1. zinc oxide ZnO (space group P63mc), 90° Shockley partial on (0001), Burgers vector b = 1/3⟨1-100⟩, dislocation line ∥ ⟨11-20⟩, glide plane (0001), most stable core found, periodic dipole array, core–core distance 15 Å: DFT (r2SCAN) (remark: the same calculation in HSE06 missed its lab check; the cell has little or no gap, so it may not be converged; bands overlap or are partly filled) highest filled level above the bulk valence band (over both cores, with a bulk gap of 1.26 eV) 0.95 eV, lowest empty level above the bulk valence band (over both cores, with a bulk gap of 1.26 eV) 0.95 eV
2. indium nitride InN (space group P63mc), threading edge dislocation (TED), Burgers vector 1/3⟨11-20⟩, line along [0001], glide plane (1-100), core structure: 5/7 ring, dipole array with cores 19 Å apart: LAK on r²SCAN geometries (remark: the same calculation in HSE06 missed its lab check; the cell has little or no gap, so it may not be converged; bands overlap or are partly filled) highest filled level above the bulk valence band (with a bulk gap of 0.23 eV) 0.81 eV, lowest empty level above the bulk valence band (with a bulk gap of 0.23 eV) 0.88 eV
3. aluminum antimonide AlSb (space group F-43m), full screw dislocation, Burgers vector 1/2⟨110⟩, line along ⟨110⟩, core structure: glide set, reconstructed with a double period, dipole array with cores 21 Å apart: dielectric-dependent r²SCAN hybrid on r²SCAN geometries (remark: the same calculation in HSE06 missed its lab check) highest filled level above the bulk valence band (with a bulk gap of 1.92 eV) 0.20 eV, lowest empty level above the bulk valence band (with a bulk gap of 1.92 eV) 1.32 eV
4. BAs (space group F-43m), full screw dislocation, Burgers vector 1/2⟨110⟩, line along ⟨110⟩, core structure: glide set, reconstructed with a double period, dipole array with cores 17 Å apart: dielectric-dependent r²SCAN hybrid on r²SCAN geometries (remark: the same calculation in HSE06 missed its lab check) highest filled level above the bulk valence band (with a bulk gap of 1.9 eV) 0.13 eV, lowest empty level above the bulk valence band (with a bulk gap of 1.9 eV) 1.28 eV
5. BN (space group F-43m), Lomer dislocation, 1/2⟨110⟩(001) slip system, line along ⟨110⟩, most stable core structure found, dipole array with a core–core distance of 11 Å: dielectric-dependent r²SCAN hybrid on r²SCAN geometries (remark: the same calculation in HSE06 missed its lab check; the crystal between the cell's cores is strongly sheared) highest filled level above the bulk valence band (over both cores, with a bulk gap of 6.68 eV) 1.76 eV, lowest empty level above the bulk valence band (over both cores, with a bulk gap of 6.68 eV) 5.55 eV
6. Ge (space group Fd-3m), perfect screw dislocation, Burgers vector 1/2⟨110⟩, line along ⟨110⟩, lowest core structure found, dipole array with cores 20 Å apart: HSE06 on r²SCAN geometries (remark: this method missed its lab check; the cell has little or no gap, so it may not be converged) highest filled level above the bulk valence band (with a bulk gap of 0.77 eV) 0.13 eV, lowest empty level above the bulk valence band (with a bulk gap of 0.77 eV) 0.48 eV
7. gallium nitride GaN (space group P63mc), threading edge dislocation (TED), Burgers vector 1/3⟨11-20⟩, line along [0001], glide plane (1-100), core structure: 5/7 ring, dipole array with cores 17 Å apart: HSE06 on r²SCAN geometries (remark: this method missed its lab check) highest filled level above the bulk valence band (with a bulk gap of 3.21 eV) 1.33 eV, lowest empty level above the bulk valence band (with a bulk gap of 3.21 eV) 3.02 eV
8. indium phosphide InP (space group F-43m), Frank partial bounding an intrinsic stacking fault, 1/3⟨111⟩ partial dislocation, line along ⟨110⟩, fault in the (111) plane, core configuration of lowest energy found, periodic dipoles with 18 Å between cores: dielectric-dependent r²SCAN hybrid on r²SCAN geometries (remark: the same calculation in HSE06 missed its lab check) highest filled level above the bulk valence band (over both cores, with a bulk gap of 1.5 eV) 0.12 eV, lowest empty level above the bulk valence band (over both cores, with a bulk gap of 1.5 eV) 1.48 eV
9. zinc telluride ZnTe (space group F-43m), Frank partial bounding an intrinsic stacking fault, 1/3⟨111⟩ partial dislocation, line along ⟨110⟩, fault in the (111) plane, core configuration of lowest energy found, periodic dipoles with 20 Å between cores: dielectric-dependent r²SCAN hybrid on r²SCAN geometries (remark: the same calculation in HSE06 missed its lab check) highest filled level above the bulk valence band (over both cores, with a bulk gap of 2.5 eV) 0.86 eV, lowest empty level above the bulk valence band (over both cores, with a bulk gap of 2.5 eV) 1.81 eV
10. BP (space group F-43m), full screw dislocation, Burgers vector 1/2⟨110⟩, line along ⟨110⟩, core structure: shuffle set, in the middle of a six-membered ring, dipole array with cores 16 Å apart: HSE06 on r²SCAN geometries (remark: this method missed its lab check) highest filled level above the bulk valence band (with a bulk gap of 1.96 eV) 0.19 eV, lowest empty level above the bulk valence band (with a bulk gap of 1.96 eV) 1.51 eV
11. SiC (space group F-43m), Frank partial bounding an intrinsic stacking fault, 1/3⟨111⟩ partial dislocation, line along ⟨110⟩, fault in the (111) plane, core configuration of lowest energy found, periodic dipoles with 13 Å between cores: dielectric-dependent r²SCAN hybrid on r²SCAN geometries (remark: the same calculation in HSE06 missed its lab check; the cell has little or no gap, so it may not be converged) highest filled level above the bulk valence band (over both cores, with a bulk gap of 2.6 eV) 1.93 eV, lowest empty level above the bulk valence band (over both cores, with a bulk gap of 2.6 eV) 2.65 eV
12. zinc selenide ZnSe (space group F-43m), Shockley partial of 30° character, 1/6⟨112⟩(111) slip system, line along ⟨110⟩, most stable core structure found, dipole array with a core–core distance of 19 Å: HSE06 on r²SCAN geometries (remark: this method missed its lab check) highest filled level above the bulk valence band (over both cores, with a bulk gap of 2.42 eV) 0.62 eV, lowest empty level above the bulk valence band (over both cores, with a bulk gap of 2.42 eV) 2.31 eV
13. Si (space group Fd-3m), full screw dislocation, Burgers vector 1/2⟨110⟩, line along ⟨110⟩, core structure: glide set, reconstructed with a double period, dipole array with cores 19 Å apart: HSE06 on r²SCAN geometries (remark: this method missed its lab check) highest filled level above the bulk valence band (with a bulk gap of 1.15 eV) 0.22 eV, lowest empty level above the bulk valence band (with a bulk gap of 1.15 eV) 0.94 eV
14. C (space group Fd-3m), full screw dislocation, slip vector 1/2⟨110⟩, dislocation line ∥ ⟨110⟩, minimum-energy core of those found, 10 Å between the two cores of the dipole: HSE06 on r²SCAN geometries (remark: this method missed its lab check) highest filled level above the bulk valence band (with a bulk gap of 5.29 eV) 0.04 eV, lowest empty level above the bulk valence band (with a bulk gap of 5.29 eV) 4.60 eV
15. gallium arsenide GaAs (space group F-43m), Shockley partial of 30° character, Burgers vector 1/6⟨112⟩, line along ⟨110⟩, glide plane (111), core structure: glide set, with its core atoms paired along the line, dipole array with cores 19 Å apart: DFT (r2SCAN) (remark: the same calculation in HSE06 missed its lab check) highest filled level above the bulk valence band (over both cores, with a bulk gap of 0.96 eV) 0.10 eV, lowest empty level above the bulk valence band (over both cores, with a bulk gap of 0.96 eV) 0.88 eV
16. indium arsenide InAs (space group F-43m), Shockley partial of 90° character, Burgers vector 1/6⟨112⟩, line along ⟨110⟩, glide plane (111), core structure: glide set, with the single-period reconstruction, dipole array with cores 21 Å apart: HSE06 on r²SCAN geometries (remark: this method missed its lab check; a filled level lies in the conduction band, which a lone core would probably empty; an electronic state is unsure) highest filled level above the bulk valence band (over both cores, with a bulk gap of 0.36 eV) 0.38 eV, lowest empty level above the bulk valence band (over both cores, with a bulk gap of 0.36 eV) 0.58 eV